DFT results

| Compound | Symmetry | Theory | Remark | Formation energy per atom [eV/atom] | observed |
|---|---|---|---|---|---|
| Ti3PtSi4 | P21/m | GGA-PBE | - | -0.6 | - |
| tetragonal Ti4CrN5 | I4/m, No. 87 | GGA-PBEsol | - | -1.7 | - |
| monoclinic Ge4NF4Cl | Cm, No. 8 | r2SCAN+rVV10+SOC | doubtful: it includes the strain energy of another functional's geometry | -1.3 | - |
| Pb3ZrTi2O9 | Pm | GGA-PBE | doubtful: it includes the strain energy of another functional's geometry | -2.3 | - |
| tetragonal BST50 (BaSrTi2O6) | P4/mmm, No. 123 | GGA-PBEsol | - | -3.2 | - |
| orthorhombic Al3B3N4P2 | Amm2, No. 38 | PET-OMat-S+D3(BJ) (machine-learned potential) | - | -0.5 | - |
| trigonal Hf3Zr3Al6C10 | P3m1, No. 156 | PET-OMAD-S (machine-learned potential) | - | -0.6 | - |
| tetragonal RbYV2O6 | P4/mmm, No. 123 | GGA-PBE | - | -2.5 | - |
| orthorhombic HfSi3O8 | Immm, No. 71 | r²SCAN | - | -2.9 | - |
| δ-niobium mononitride | - | WC | doubtful: it includes the strain energy of another functional's geometry | -1.2 | NbN (phase not stated): formation enthalpy -236.4 kJ/mol (298.15 K) |
| rhombohedral Mg6CdS7 | R-3m, No. 166 | GGA-PBE | - | -1.3 | - |
| monoclinic SnGe3C4 | C2/m, No. 12 | GGA-PBE | - | 0.6 | - |
| WMo3N4 | C2/m | PET-OMAD-S (machine-learned potential) | - | -0.6 | - |
| orthorhombic RuCo2PdSi8 | Pmmm, No. 47 | MACE-MPA-0 (machine-learned potential) | - | -0.4 | - |
| monoclinic Ga2Al2P3Sb | Pm, No. 6 | rSCAN | doubtful: it includes the strain energy of another functional's geometry | -0.5 | - |
| cubic ScPdSn | F-43m, No. 216 | r²SCAN | - | -0.9 | - |